Computed values

When tetragonal AgGa2Ge (P4/mmm) (on the lattice of MgGa2Ge) is calculated with WC, the density of states within about 0.2 eV of the Fermi level is 0.356 states/eV per atom. When tetragonal Ca2InSn (P4/mmm) is calculated with OFR2, the density of states within about 0.2 eV of the Fermi level is 0.335 states/eV per atom. We ran r2SCAN on Sc4PAsBi2 (P2/m) (+1.8% shear strain between [010] and [001]) and found that its density of states within about 0.2 eV of the Fermi level is 0.221 states/eV per atom, its energy relative to the unstrained cell is 1.171 meV/atom and its shear stress is 0.888 GPa. When tetragonal Au3Mn2 (I4/mmm) is calculated with PBEsol+SOC (remark: not the ground state), the density of states within about 0.2 eV of the Fermi level is 0.451 states/eV per atom, the largest spin moment on one atom is 3.797 μB and the largest orbital moment on one atom, in size is 0.035 μB. We ran HSE06 on Ti2NiB2 (Cmmm) and found that its density of states within about 0.2 eV of the Fermi level is 0.460 states/eV per atom. When Au4Al3 (I4/mmm) is calculated with HSE06, the density of states within about 0.2 eV of the Fermi level is 0.115 states/eV per atom. We ran LDA on tetragonal LaYPd2 (P4/mmm) (on the lattice of LaYAg2) and found that its density of states within about 0.2 eV of the Fermi level is 0.873 states/eV per atom and its mean Fermi velocity is 4.359 10⁵ m/s. When CoNi2Cd3 (P4/mmm) is calculated with HSE06, the density of states within about 0.2 eV of the Fermi level is 0.389 states/eV per atom. When Ni3AgN (Pm-3m) (+3% biaxial strain in the (001) plane) is calculated with TM, the density of states within about 0.2 eV of the Fermi level is 0.912 states/eV per atom, the spin polarisation near the Fermi level is -29.37 %, the largest spin moment on one atom is 0.293 μB, the energy relative to the unstrained cell is 19.98 meV/atom and the mean in-plane stress, positive in tension is 9.231 GPa. We ran HSE06 on orthorhombic NbPd2 (Immm) (-3% biaxial strain in the (100) plane) and found that its density of states within about 0.2 eV of the Fermi level is 0.475 states/eV per atom, its mean Fermi velocity is 5.999 10⁵ m/s, its energy relative to the unstrained cell is 28.16 meV/atom and its mean in-plane stress, positive in tension is -9.231 GPa. When tetragonal Ta5Rh (P4/mmm) (+2% biaxial strain in the (001) plane, other dimensions held) is calculated with r2SCAN, the density of states within about 0.2 eV of the Fermi level is 0.815 states/eV per atom, the energy relative to the unstrained cell is 20.98 meV/atom and the mean in-plane stress, positive in tension is 9.199 GPa. When orthorhombic CaBi2 (Cmcm) is calculated with HSE06, the density of states within about 0.2 eV of the Fermi level is 0.285 states/eV per atom.